Calculated properties

[r2SCAN meta-GGA] PdTe2 (space group P-3m1), Ca substituting for Pd, 1 in 9: lattice constant a = 4.157 Å, lattice constant c = 5.371 Å, mean distance from the doped site to its 6 nearest neighbours = 3.104 Å, change in volume per atom = 7.353 %
[r2SCAN meta-GGA] AgCu5P (space group No. 123), point defect O(P), on 1 of 4 sublattice sites: lattice constant a = 3.789 Å, lattice constant c = 6.303 Å, mean distance from the doped site to its 8 nearest neighbours = 2.259 Å, change in volume per atom = -1.968 %
[DFT (PBEsol)] AgCu2 (space group No. 12), point defect Pt(Ag) (13-fold site), on 1 of 12 sublattice sites: lattice constant a = 3.925 Å, lattice constant b = 3.909 Å, lattice constant c = 15.46 Å, mean distance from the doped site to its 13 nearest neighbours = 2.798 Å, change in volume per atom = -0.418 %
[r2SCAN meta-GGA] Mn3Rh2Se8 (space group No. 12), point defect Fe(Mn) (site 1 of 2), on 1 of 6 sublattice sites (remark: not the ground state): lattice constant a = 12.61 Å, lattice constant b = 7.269 Å, lattice constant c = 6.464 Å, mean distance from the doped site to its 6 nearest neighbours = 2.614 Å, change in volume per atom = -1.111 %